Q: What does r2SCAN with HSE06's shift give for a-Hf0.55Si0.35Al0.1O1.016N0.623 (remark: a learned potential made the glass)?
A: The calculated Tauc gap is 4.027 eV and the refractive index at 633 nm is 2.124.